compound	space group	method	magnetic moment [μB/atom]
Li2NbOsO6	R3	DFT (PBE)	0.2